First-principles data

Nb (110)/SrF2 (111) by r2SCAN+rVV10 → spacing 2.37 Å
RuAl (110)/YVO4 (110) by r2SCAN+rVV10 → spacing 1.63 Å
TiAl (101)/LiCl (001) by r2SCAN+rVV10 → spacing 2.41 Å
Pt (111)/YAlO3 (100) by r2SCAN+rVV10 → spacing 2.04 Å
Ir (111)/tetragonal zirconia-type ZrO2 (001) by r2SCAN+rVV10 → spacing 1.99 Å
CuPd (110)/BaSO4 (001) by r2SCAN+rVV10 → spacing 2.05 Å
Sb (0001)/BaSO4 (001) by r2SCAN+rVV10 → spacing 2.53 Å
RuAl(110) on ZrSiO4(100) (zircon structure) by r2SCAN+rVV10 → spacing 1.79 Å
Os(0001) on BaO-ended BaSnO3(001) (cubic perovskite structure) by r2SCAN+rVV10 (remark: the interface didn't stay intact) → spacing 2.11 Å
Ag (111)/BaWO4 (101) by r2SCAN+rVV10 → spacing 2.64 Å
NiAl (110)/Sr-terminated SrZrO3 (101) by r2SCAN+rVV10 → spacing 2.39 Å
Mo (110)/LiAlO2 (100) by r2SCAN+rVV10 → spacing 2.10 Å
Pt3Sn(111) on BN(0001) (layered boron nitride structure) by r2SCAN+rVV10 → spacing 3.45 Å
Ni (001)/BeAl2O4 (100) by r2SCAN+rVV10 → spacing 1.66 Å
CoAl (110)/MgSiN2 (010) by r2SCAN+rVV10 → spacing 1.57 Å
Ru(0001) on C(110) (diamond structure) by r2SCAN+rVV10 → spacing 1.89 Å